Relaxed structures from a DFT study of these cases:
- a Si dangling bond (backed by two Si and one Ge, a centre of the Pb family) with added S near the interface of SiO2 on Si0.75Ge0.25(001) strained to Si
- a Si dangling bond (backed by two Si and one Ge, a centre of the Pb family) near the interface of SiO2 on Si0.75Ge0.25(001) strained to Si

They can include metastable forms and reference structures, such as a clean host or a free molecule. Learned potentials proposed many of the starting structures, and made any amorphous part.

A periodic cell (Ge20H5O69SSi113, charge +1), relaxed in HSE06:
208
Lattice="10.8886 0 0 0 10.8886 0 0.5327 0.1803 30.2467" pbc="T T T"
O 2.832 8.19 0.184
O 8.33 2.712 0.267
Si 4.415 4.112 0.65
Si 1.678 7.093 0.614
Si 3.951 9.311 0.646
Si 1.3 1.248 0.714
Si 7.258 1.562 0.765
Si 7.466 7.37 0.769
Si 9.158 9.094 0.751
Si 9.454 3.768 0.851
Si 2.826 5.409 1.856
Si 5.593 8.191 1.945
Si 2.837 0.025 1.984
Si 8.327 5.515 1.971
Si 0.102 8.192 1.969
Si 5.687 2.757 2.056
Si 8.296 10.841 2.088
Si 0.057 2.582 2.172
Si 4.216 1.399 3.323
Si 1.503 4.057 3.304
Si 4.207 6.771 3.255
Si 1.47 9.544 3.34
Si 7 4.145 3.39
Si 9.7 6.801 3.371
Si 6.856 9.545 3.396
Si 9.612 1.268 3.511
Si 2.867 8.162 4.638
Si 2.872 2.754 4.697
Ge 0.137 5.395 4.74
Ge 5.529 5.438 4.731
Si 8.293 8.183 4.694
Si 8.309 2.749 4.761
Ge 0.118 10.809 4.829
Ge 5.505 10.9 4.774
Ge 1.509 1.392 6.129
Si 4.179 4.075 6.138
Ge 1.526 6.826 6.104
Ge 6.932 6.839 6.124
Si 4.144 9.49 6.115
Ge 6.922 1.407 6.151
Si 9.652 4.053 6.156
Si 9.596 9.472 6.173
Si 10.997 2.719 7.531
Si 5.533 2.752 7.519
Si 2.852 5.441 7.515
Si 8.288 5.424 7.486
Si 10.987 8.143 7.498
Si 5.523 8.188 7.504
Si 2.832 10.861 7.497
Si 8.277 10.883 7.519
Si 4.168 1.371 8.826
Si 9.627 6.787 8.84
Si 1.458 9.506 8.844
Si 9.614 1.371 8.886
Si 1.491 4.067 8.858
Si 6.93 4.082 8.859
Si 4.177 6.826 8.881
Si 6.894 9.535 8.858
Si 2.857 2.722 10.212
Ge 5.547 5.429 10.249
Ge 10.968 5.398 10.228
Si 2.812 8.194 10.239
Si 8.268 8.159 10.17
Ge 10.972 10.849 10.245
Ge 5.505 10.912 10.232
Si 8.273 2.752 10.254
Ge 1.495 1.374 11.621
Si 4.188 4.039 11.63
Ge 1.462 6.788 11.634
Ge 6.944 6.834 11.644
Si 9.567 9.469 11.589
Si 4.128 9.57 11.624
Ge 6.867 1.426 11.666
Si 9.616 4.073 11.667
Si 5.512 8.24 12.931
Si 8.225 10.839 12.926
Si 11 2.72 12.989
Si 2.859 5.387 12.978
Si 10.866 8.092 12.973
Si 5.5 2.781 13.128
Si 8.286 5.442 13.056
Si 2.819 10.903 13.069
Si 9.592 1.302 14.215
Si 4.218 6.835 14.24
Si 1.351 9.461 14.232
Si 1.505 4.048 14.347
Si 6.859 9.542 14.325
Si 4.103 1.427 14.507
Si 6.927 4.154 14.465
Si 9.563 6.809 14.485
Si 2.699 8.054 15.535
Si 8.346 2.679 15.638
Si 10.86 10.757 15.561
Ge 11.032 5.395 15.747
Ge 5.629 0.094 15.817
Ge 5.668 5.746 15.791
Si 8.169 8.258 15.784
Si 2.954 2.976 15.905
O 1.051 0.801 16.371
Si 4.025 9.51 16.693
Si 10.04 3.608 16.942
Si 4.121 4.604 17.049
Si 9.35 9.786 17.046
Si 7.298 1.236 17.131
Si 1.725 6.553 17.081
Si 0.766 1.987 17.446
O 2.262 2.624 17.402
Ge 6.723 7.28 17.439
O 2.957 5.623 17.616
O 8.338 10.96 17.61
O 4.924 3.976 18.311
H 9.583 4.014 18.286
O 6.774 2.088 18.407
O 0.958 7.173 18.36
O 9.957 9.026 18.355
S 3.336 9.566 18.657
O 11.151 1.28 18.8
Si 5.285 8.629 18.929
O 7.429 4.592 19.045
Si 6.248 3.469 19.071
O 9.408 6.534 19.116
Si 10.533 7.716 19.114
Si 7.855 6.124 19.394
O 6.124 9.838 19.628
O 5.014 7.454 20.021
Si 10.919 1.285 20.397
O 5.827 3.187 20.582
O 10.986 8.168 20.59
O 9.34 1.246 20.8
O 0.697 2.642 20.922
O 4.701 0.84 21.022
O 7.652 6.341 20.988
O 0.685 10.795 20.957
Si 5.703 10.474 21.084
O 3.27 2.997 21.264
Si 4.736 2.397 21.475
Si 4.666 7.706 21.602
Si 10.909 9.449 21.579
O 1.628 5.009 21.672
O 7.058 11.006 21.739
Si 1.802 3.385 21.828
O 3.128 7.291 21.828
O 9.336 9.737 21.843
Si 8.636 0.302 21.927
O 4.957 9.277 21.893
Si 7.101 6.146 22.512
O 5.622 6.797 22.512
Si 2.372 6.092 22.618
O 7.04 4.584 22.933
O 5.258 2.574 22.99
O 0.767 9.135 22.955
O 1.534 2.852 23.32
O 8.859 0.947 23.376
O 3.504 5.24 23.39
O 7.974 6.965 23.588
O 1.38 6.726 23.711
Si 6.245 3.512 23.866
H 1.974 3.249 24.076
Si 0.749 8.127 24.212
O 7.239 2.546 24.681
O 10.153 7.829 24.706
Si 8.125 1.198 24.787
O 5.366 4.347 24.933
Si 3.947 5.104 24.93
Si 8.701 7.245 25.009
O 7.204 10.796 25.167
O 1.567 8.796 25.407
O 2.766 4.191 25.567
O 4.064 6.555 25.605
O 9.309 1.433 25.849
O 8.79 5.829 25.797
O 7.965 8.366 25.919
O 5.454 8.814 25.963
Si 6.891 9.552 26.169
H 2.962 10.703 26.277
O 0.768 2.687 26.41
Si 4.56 7.657 26.683
Si 2.229 9.505 26.697
Si 10.177 2.242 26.931
Si 2.039 3.568 26.868
O 9.392 3.623 27.272
Si 8.995 5.197 27.272
O 3.271 8.405 27.315
O 3.119 2.63 27.606
O 5.296 4.159 27.681
O 6.916 10.187 27.664
O 1.62 4.791 27.822
O 5.417 6.838 27.794
O 1.084 9.944 27.758
O 5.369 1.457 27.996
O 10.185 6.046 27.993
O 7.61 5.361 28.075
O 10.397 1.203 28.158
Si 4.571 2.83 28.276
Si 6.032 5.448 28.355
Si 6.156 0.242 28.735
Si 0.596 5.536 28.818
Si 11.051 10.753 28.81
O 9.936 9.743 29.424
O 1.411 6.73 29.531
H 7.715 7.317 29.583
O 5.114 10.21 29.563
O 7.228 0.945 29.707
O 4.412 3.132 29.859
O 10.947 4.462 29.888
H 2.366 2.377 29.984
O 5.78 5.364 29.959
O 1.013 0.293 30.112

A periodic cell (Ge20H5O69SSi113, net moment 1 μB), relaxed in HSE06:
208
Lattice="10.8886 0 0 0 10.8886 0 0.5327 0.1803 30.2467" pbc="T T T"
O 2.828 8.193 0.179
O 8.33 2.715 0.275
Si 4.415 4.126 0.642
Si 1.671 7.098 0.614
Si 1.293 1.27 0.719
Si 3.945 9.316 0.651
Si 7.254 1.569 0.775
Si 7.469 7.38 0.783
Si 9.158 9.109 0.76
Si 9.448 3.78 0.856
Si 2.83 5.42 1.86
Si 2.827 0.03 1.986
Si 8.329 5.524 1.986
Si 0.105 8.2 1.976
Si 5.593 8.202 1.955
Si 5.684 2.77 2.058
Si 8.297 10.851 2.102
Si 0.058 2.602 2.182
Si 4.217 1.403 3.328
Si 1.513 4.067 3.318
Si 4.215 6.777 3.269
Si 7.003 4.148 3.403
Si 9.708 6.807 3.384
Si 1.476 9.546 3.355
Si 6.862 9.551 3.413
Si 9.62 1.278 3.523
Si 2.882 2.759 4.712
Ge 5.539 5.445 4.748
Si 2.879 8.169 4.657
Si 8.305 8.188 4.711
Si 8.317 2.755 4.779
Ge 0.15 5.407 4.759
Ge 0.127 10.818 4.844
Ge 5.513 10.911 4.788
Ge 1.524 1.395 6.149
Ge 1.544 6.83 6.13
Ge 6.951 6.84 6.145
Si 4.16 9.498 6.138
Ge 6.936 1.409 6.174
Si 4.195 4.076 6.157
Si 9.668 4.057 6.175
Si 9.613 9.475 6.192
Si 5.551 2.755 7.545
Si 2.874 5.442 7.539
Si 8.31 5.426 7.514
Si 11.008 8.15 7.525
Si 5.547 8.193 7.524
Si 2.849 10.868 7.524
Si 8.296 10.884 7.543
Si 11.016 2.725 7.553
Si 4.188 1.375 8.858
Si 9.639 1.37 8.909
Si 1.516 4.066 8.887
Si 6.954 4.081 8.89
Si 4.207 6.829 8.903
Si 9.655 6.788 8.871
Si 1.48 9.511 8.877
Si 6.92 9.533 8.887
Si 8.3 8.159 10.206
Si 2.883 2.728 10.252
Si 8.298 2.744 10.283
Ge 5.576 5.435 10.279
Ge 11.005 5.403 10.262
Si 2.85 8.199 10.264
Ge 5.527 10.908 10.26
Ge 10.997 10.857 10.282
Si 9.596 9.471 11.631
Ge 1.535 1.365 11.667
Ge 6.888 1.415 11.697
Si 4.218 4.053 11.669
Si 9.654 4.061 11.69
Ge 1.513 6.794 11.666
Ge 6.979 6.832 11.682
Si 4.162 9.566 11.669
Si 11.034 2.712 13.027
Si 2.911 5.414 13.036
Si 10.937 8.114 12.999
Si 5.552 8.234 12.977
Si 8.223 10.817 12.971
Si 8.333 5.429 13.079
Si 2.86 10.899 13.125
Si 5.524 2.776 13.153
Si 9.61 1.278 14.231
Si 4.268 6.863 14.328
Si 1.426 9.435 14.315
Si 1.55 4.051 14.376
Si 6.867 9.529 14.409
Si 6.971 4.129 14.477
Si 9.639 6.806 14.474
Si 4.166 1.417 14.559
Si 10.9 10.758 15.582
Si 8.371 2.649 15.663
Si 2.811 8.115 15.663
Ge 11.093 5.418 15.77
Ge 5.761 5.732 15.815
Si 8.261 8.226 15.779
Si 2.995 2.974 15.932
Ge 5.587 10.928 15.903
O 1.038 0.914 16.309
Si 10.053 3.646 16.932
Si 3.952 9.584 17.042
Si 7.309 1.178 17.139
Si 4.197 4.594 17.059
Si 1.808 6.561 17.106
Si 9.412 9.758 17.07
Si 0.772 2.041 17.441
O 2.272 2.669 17.426
Ge 6.939 7.166 17.469
O 3.026 5.601 17.628
O 8.371 10.912 17.62
O 5.022 3.975 18.314
H 9.594 4.049 18.271
O 6.822 2.034 18.437
O 1.066 7.164 18.413
O 9.982 8.956 18.375
Si 5.369 8.575 18.646
S 2.863 10.272 18.615
O 11.121 1.3 18.77
Si 6.312 3.419 19.098
Si 10.626 7.684 19.149
O 7.53 4.496 19.152
O 9.566 6.444 19.203
Si 7.997 6.04 19.396
O 5.994 9.848 19.47
O 4.806 7.527 19.773
Si 10.882 1.293 20.363
O 5.819 3.139 20.591
O 11.044 8.181 20.626
O 9.3 1.228 20.75
O 0.645 2.65 20.909
O 4.663 0.816 21.022
O 7.729 6.344 20.977
Si 5.638 10.431 20.952
O 0.666 10.833 20.964
O 3.24 2.984 21.25
Si 4.571 7.691 21.376
Si 4.704 2.368 21.461
O 1.588 4.991 21.648
Si 10.924 9.476 21.583
O 7.029 10.906 21.595
O 3.05 7.274 21.709
Si 1.769 3.372 21.803
O 4.916 9.225 21.766
O 9.342 9.733 21.836
Si 8.582 0.27 21.854
O 5.533 6.723 22.23
Si 7.022 6.14 22.425
Si 2.331 6.102 22.555
O 6.979 4.583 22.881
O 5.205 2.561 22.988
O 0.772 9.198 22.982
O 8.737 0.951 23.301
O 1.508 2.847 23.303
O 3.467 5.28 23.361
O 7.74 6.981 23.606
O 1.342 6.741 23.651
Si 6.196 3.521 23.831
H 1.956 3.257 24.047
Si 0.671 8.113 24.168
O 10.035 7.795 24.511
Si 8.082 1.223 24.74
O 7.201 2.576 24.666
O 5.326 4.368 24.901
Si 3.913 5.135 24.893
Si 8.602 7.251 24.947
O 7.174 10.828 25.175
O 1.389 8.685 25.476
O 2.736 4.228 25.552
O 4.049 6.583 25.576
O 9.308 1.468 25.762
O 8.754 5.853 25.764
O 7.954 8.394 25.904
O 5.438 8.838 25.97
H 2.849 10.644 26.126
Si 6.877 9.575 26.167
O 0.757 2.703 26.403
Si 4.536 7.675 26.666
Si 2.149 9.472 26.662
Si 10.151 2.256 26.881
Si 2.029 3.586 26.853
O 9.363 3.637 27.225
Si 8.978 5.216 27.234
O 3.237 8.419 27.284
O 3.12 2.648 27.581
O 5.304 4.164 27.666
O 6.912 10.199 27.668
O 1.617 4.795 27.828
O 5.385 6.846 27.78
O 1.076 9.972 27.769
O 5.36 1.463 28
O 10.182 6.048 27.955
O 10.342 1.202 28.104
O 7.602 5.393 28.053
Si 4.568 2.843 28.263
Si 6.023 5.464 28.338
Si 6.15 0.251 28.74
Si 0.58 5.544 28.807
Si 11.021 10.784 28.798
O 9.925 9.764 29.43
O 1.393 6.736 29.532
H 7.723 7.32 29.596
O 5.111 10.214 29.567
O 7.221 0.955 29.714
O 4.408 3.153 29.845
O 10.918 4.475 29.874
O 5.777 5.377 29.944
H 2.384 2.398 30.002
O 0.973 0.361 30.091

A periodic cell (Ge20H5O69SSi113, net moment 1 μB), relaxed in HSE06:
208
Lattice="10.8886 0 0 0 10.8886 0 0.5327 0.1803 30.2467" pbc="T T T"
O 2.828 8.192 0.181
O 8.328 2.713 0.271
Si 4.416 4.12 0.647
Si 1.673 7.096 0.614
Si 3.947 9.314 0.649
Si 1.294 1.261 0.719
Si 7.255 1.564 0.772
Si 7.466 7.375 0.777
Si 9.157 9.102 0.757
Si 9.448 3.774 0.855
Si 2.827 5.415 1.858
Si 2.83 0.028 1.986
Si 8.326 5.52 1.98
Si 0.103 8.196 1.973
Si 5.591 8.197 1.951
Si 5.685 2.764 2.059
Si 8.296 10.846 2.097
Si 0.055 2.594 2.179
Si 4.215 1.402 3.326
Si 1.507 4.064 3.313
Si 4.21 6.775 3.263
Si 1.471 9.546 3.348
Si 7 4.147 3.399
Si 9.702 6.804 3.379
Si 6.857 9.549 3.406
Si 9.615 1.273 3.519
Si 2.871 8.166 4.649
Si 2.876 2.757 4.706
Ge 5.533 5.442 4.742
Si 8.297 8.186 4.704
Si 8.311 2.753 4.771
Ge 0.142 5.402 4.751
Ge 0.122 10.814 4.839
Ge 5.508 10.908 4.782
Ge 1.515 1.394 6.142
Si 4.185 4.076 6.15
Ge 1.533 6.829 6.119
Ge 6.94 6.84 6.137
Si 4.15 9.496 6.126
Ge 6.927 1.409 6.165
Si 9.659 4.056 6.167
Si 9.603 9.474 6.184
Si 11.005 2.723 7.543
Si 5.541 2.755 7.535
Si 2.861 5.443 7.529
Si 8.298 5.425 7.503
Si 10.996 8.148 7.514
Si 5.533 8.194 7.513
Si 2.839 10.865 7.513
Si 8.285 10.884 7.533
Si 4.177 1.373 8.845
Si 9.625 1.372 8.899
Si 1.501 4.067 8.874
Si 6.941 4.084 8.877
Si 4.19 6.833 8.891
Si 9.639 6.789 8.859
Si 1.467 9.511 8.863
Si 6.904 9.535 8.874
Si 2.868 2.726 10.232
Ge 10.986 5.401 10.248
Si 8.28 8.16 10.188
Si 8.284 2.748 10.271
Ge 5.561 5.441 10.261
Si 2.829 8.198 10.254
Ge 5.515 10.911 10.251
Ge 10.982 10.855 10.267
Ge 1.516 1.369 11.648
Si 4.203 4.055 11.641
Si 9.576 9.471 11.61
Ge 6.878 1.421 11.687
Si 9.633 4.067 11.681
Ge 1.485 6.793 11.653
Ge 6.96 6.836 11.668
Si 4.144 9.568 11.652
Si 11.016 2.715 13.01
Si 2.888 5.403 13.006
Si 10.894 8.103 12.984
Si 5.53 8.238 12.961
Si 8.221 10.824 12.957
Si 5.513 2.795 13.129
Si 8.309 5.436 13.072
Si 2.839 10.902 13.102
Si 9.602 1.289 14.228
Si 4.245 6.845 14.291
Si 1.385 9.439 14.271
Si 1.525 4.054 14.359
Si 6.857 9.537 14.382
Si 4.143 1.442 14.517
Si 6.945 4.149 14.477
Si 9.592 6.813 14.486
Si 2.758 8.091 15.593
Si 10.875 10.744 15.572
Si 8.355 2.663 15.651
Ge 11.061 5.408 15.757
Ge 5.732 5.757 15.818
Si 8.188 8.222 15.802
Ge 5.591 10.978 15.841
Si 2.981 2.983 15.908
O 1.052 0.823 16.353
Si 10.056 3.616 16.929
Si 4.032 9.515 16.857
Si 4.168 4.605 17.046
Si 7.295 1.199 17.127
Si 1.773 6.559 17.085
Si 9.368 9.758 17.053
Si 0.781 1.999 17.435
O 2.279 2.631 17.4
Ge 6.799 7.245 17.509
O 2.993 5.609 17.616
O 8.354 10.934 17.606
O 4.977 3.971 18.305
H 9.607 4.015 18.276
O 6.793 2.049 18.419
O 1.014 7.165 18.378
O 9.968 8.984 18.363
O 11.158 1.289 18.789
Si 5.169 8.672 18.785
S 3.191 9.803 18.752
Si 6.283 3.437 19.079
O 7.493 4.523 19.103
Si 10.581 7.691 19.125
O 9.501 6.472 19.165
Si 7.93 6.073 19.379
O 6.061 9.834 19.539
O 4.886 7.482 19.884
Si 10.908 1.282 20.379
O 5.82 3.157 20.582
O 11.021 8.168 20.603
O 9.326 1.225 20.767
O 0.668 2.639 20.93
O 4.684 0.821 21.033
O 7.697 6.33 20.975
Si 5.673 10.44 21.005
O 0.683 10.808 20.963
O 3.255 2.983 21.261
Si 4.722 2.375 21.466
Si 4.615 7.692 21.474
Si 10.923 9.454 21.575
O 1.608 4.994 21.665
O 7.046 10.947 21.66
Si 1.788 3.373 21.82
O 3.084 7.284 21.783
O 4.948 9.24 21.83
O 9.347 9.727 21.841
Si 8.611 0.276 21.881
O 5.569 6.743 22.358
Si 7.059 6.137 22.454
Si 2.351 6.092 22.59
O 7.017 4.579 22.907
O 5.232 2.568 22.989
O 0.776 9.157 22.965
O 8.799 0.945 23.33
O 1.527 2.848 23.321
O 3.482 5.251 23.38
O 7.846 6.971 23.594
O 1.358 6.721 23.689
Si 6.224 3.515 23.844
H 1.979 3.253 24.064
Si 0.709 8.112 24.186
O 10.089 7.809 24.605
O 7.222 2.557 24.673
Si 8.107 1.208 24.755
O 5.353 4.356 24.918
Si 3.936 5.116 24.911
Si 8.645 7.244 24.971
O 7.194 10.809 25.172
O 1.473 8.733 25.445
O 2.76 4.209 25.569
O 4.062 6.567 25.59
O 9.314 1.45 25.797
O 8.769 5.838 25.777
O 7.958 8.374 25.914
O 5.446 8.828 25.969
Si 6.886 9.562 26.167
H 2.904 10.67 26.198
O 0.766 2.694 26.408
Si 4.55 7.665 26.673
Si 2.188 9.484 26.678
Si 10.166 2.247 26.9
Si 2.038 3.575 26.865
O 9.378 3.627 27.245
Si 8.987 5.203 27.249
O 3.256 8.409 27.299
O 3.119 2.634 27.601
O 5.3 4.16 27.675
O 6.917 10.191 27.666
O 1.62 4.789 27.831
O 5.403 6.841 27.787
O 1.083 9.956 27.767
O 5.367 1.458 27.999
O 10.185 6.044 27.97
O 10.368 1.199 28.126
O 7.608 5.373 28.064
Si 4.571 2.835 28.272
Si 6.029 5.455 28.346
Si 6.154 0.244 28.737
Si 0.587 5.539 28.813
Si 11.036 10.768 28.803
O 9.93 9.753 29.427
O 1.4 6.733 29.532
H 7.718 7.319 29.591
O 5.112 10.211 29.564
O 7.225 0.948 29.712
O 4.414 3.14 29.854
O 10.928 4.469 29.881
H 2.375 2.391 29.998
O 5.78 5.37 29.952
O 0.99 0.331 30.1

A periodic cell (Ge20H5O69SSi113, charge -1), relaxed in HSE06:
208
Lattice="10.8886 0 0 0 10.8886 0 0.5327 0.1803 30.2467" pbc="T T T"
O 2.832 8.188 0.18
O 8.332 2.711 0.275
Si 4.422 4.121 0.64
Si 1.677 7.092 0.617
Si 1.296 1.268 0.719
Si 3.949 9.312 0.656
Si 7.257 1.563 0.777
Si 7.475 7.378 0.785
Si 9.165 9.107 0.761
Si 9.45 3.775 0.86
Si 2.836 5.414 1.862
Si 2.829 0.026 1.989
Si 8.333 5.521 1.989
Si 0.111 8.196 1.979
Si 5.598 8.198 1.959
Si 5.688 2.766 2.06
Si 8.302 10.847 2.104
Si 0.06 2.596 2.185
Si 4.22 1.4 3.331
Si 1.517 4.063 3.321
Si 4.22 6.774 3.273
Si 7.006 4.145 3.406
Si 9.713 6.804 3.387
Si 1.479 9.543 3.36
Si 6.867 9.548 3.417
Si 9.622 1.274 3.528
Si 2.886 2.757 4.717
Si 2.884 8.166 4.663
Si 8.31 8.185 4.716
Si 8.321 2.753 4.784
Ge 0.156 5.405 4.762
Ge 5.545 5.443 4.755
Ge 0.131 10.816 4.85
Ge 5.518 10.909 4.792
Ge 1.549 6.828 6.136
Si 4.166 9.496 6.143
Ge 1.527 1.395 6.156
Ge 6.94 1.407 6.181
Si 4.199 4.074 6.164
Si 9.672 4.057 6.179
Ge 6.957 6.838 6.152
Si 9.618 9.473 6.2
Si 2.881 5.443 7.548
Si 8.316 5.425 7.522
Si 11.014 8.149 7.534
Si 5.554 8.193 7.531
Si 2.853 10.867 7.529
Si 11.021 2.728 7.561
Si 5.556 2.754 7.553
Si 8.302 10.883 7.551
Si 4.19 1.374 8.865
Si 9.643 1.372 8.917
Si 1.521 4.069 8.897
Si 6.959 4.08 8.897
Si 4.215 6.83 8.911
Si 9.663 6.786 8.88
Si 1.488 9.511 8.885
Si 6.926 9.533 8.897
Si 8.309 8.159 10.214
Si 2.887 2.73 10.262
Si 8.3 2.742 10.293
Ge 5.583 5.435 10.288
Ge 11.015 5.408 10.278
Si 2.862 8.203 10.272
Ge 5.527 10.906 10.268
Ge 11.005 10.862 10.289
Si 9.603 9.479 11.636
Ge 1.545 1.365 11.681
Ge 6.881 1.417 11.705
Si 4.222 4.057 11.679
Si 9.662 4.058 11.698
Ge 1.526 6.807 11.679
Ge 6.986 6.833 11.691
Si 4.17 9.566 11.689
Si 11.035 2.706 13.039
Si 2.925 5.425 13.048
Si 10.962 8.144 13.009
Si 5.564 8.232 12.995
Si 8.207 10.807 12.97
Si 8.345 5.431 13.084
Si 2.872 10.906 13.146
Si 5.518 2.775 13.167
Si 9.597 1.262 14.222
Si 1.56 4.055 14.375
Si 4.279 6.869 14.355
Si 1.454 9.442 14.354
Si 6.867 9.531 14.435
Si 6.977 4.127 14.476
Si 9.662 6.823 14.457
Si 4.181 1.411 14.594
Si 10.908 10.776 15.59
Si 8.37 2.642 15.66
Si 2.866 8.162 15.701
Ge 11.112 5.443 15.755
Ge 5.795 5.736 15.826
Si 8.292 8.222 15.774
Si 2.991 2.979 15.947
Ge 5.542 10.876 15.946
O 0.953 1.071 16.211
Si 10.031 3.699 16.91
Si 7.29 1.159 17.122
Si 4.213 4.6 17.057
Si 1.835 6.587 17.091
Si 9.428 9.762 17.078
Si 3.919 9.578 17.213
Si 0.737 2.1 17.437
O 2.234 2.734 17.432
Ge 7.004 7.15 17.484
O 3.045 5.614 17.616
O 8.37 10.906 17.611
H 9.532 4.139 18.217
O 5.04 3.989 18.318
O 6.822 2.026 18.426
O 1.08 7.161 18.405
O 9.964 8.935 18.385
S 2.638 10.482 18.479
Si 5.398 8.531 18.6
O 11.01 1.364 18.741
Si 6.317 3.404 19.099
O 7.544 4.465 19.205
Si 10.646 7.677 19.15
O 9.611 6.42 19.254
Si 8.034 6.014 19.391
O 5.997 9.815 19.468
O 4.858 7.484 19.764
Si 10.834 1.317 20.336
O 5.8 3.107 20.585
O 11.069 8.192 20.624
O 9.258 1.245 20.755
O 0.614 2.663 20.897
Si 5.619 10.402 20.93
O 0.628 10.865 20.942
O 4.64 0.787 21.029
O 7.739 6.338 20.974
O 3.22 2.964 21.257
Si 4.59 7.667 21.347
Si 4.684 2.338 21.449
O 1.577 4.987 21.637
Si 10.915 9.497 21.555
O 7 10.897 21.601
O 3.064 7.252 21.679
Si 8.555 0.26 21.839
Si 1.747 3.365 21.788
O 4.917 9.197 21.765
O 9.327 9.729 21.808
O 5.533 6.703 22.24
Si 7.025 6.127 22.41
Si 2.327 6.102 22.528
O 6.983 4.568 22.875
O 5.188 2.55 22.98
O 0.752 9.232 22.971
O 8.727 0.921 23.3
O 1.472 2.854 23.296
O 3.446 5.274 23.357
O 1.34 6.764 23.617
O 7.747 6.961 23.602
Si 6.186 3.508 23.811
H 1.946 3.256 24.026
Si 0.669 8.132 24.138
O 10.039 7.803 24.51
Si 8.073 1.214 24.73
O 7.188 2.564 24.657
O 5.32 4.359 24.887
Si 3.909 5.128 24.879
Si 8.608 7.247 24.934
O 7.168 10.824 25.188
O 1.396 8.695 25.451
O 2.737 4.224 25.555
O 4.049 6.574 25.571
O 9.3 1.47 25.755
O 8.772 5.853 25.761
O 7.951 8.383 25.899
O 5.436 8.832 25.976
H 2.858 10.642 26.131
Si 6.877 9.565 26.167
O 0.759 2.694 26.404
Si 2.149 9.467 26.647
Si 4.531 7.664 26.66
Si 10.149 2.251 26.872
Si 2.032 3.578 26.851
O 9.368 3.635 27.224
Si 8.984 5.215 27.229
O 3.229 8.407 27.275
O 3.123 2.641 27.581
O 5.313 4.153 27.662
O 6.915 10.183 27.674
O 1.617 4.784 27.831
O 5.377 6.836 27.778
O 1.072 9.965 27.754
O 5.363 1.452 27.999
O 7.604 5.394 28.044
O 10.186 6.043 27.962
O 10.338 1.194 28.095
Si 4.573 2.835 28.26
Si 6.026 5.457 28.332
Si 6.155 0.241 28.741
Si 0.584 5.536 28.811
Si 11.025 10.78 28.789
O 9.933 9.762 29.431
O 1.399 6.728 29.534
H 7.729 7.317 29.598
O 5.113 10.21 29.571
O 7.224 0.95 29.713
O 4.417 3.146 29.842
O 10.922 4.468 29.879
O 5.784 5.369 29.939
H 2.39 2.406 30.015
O 0.987 0.364 30.072
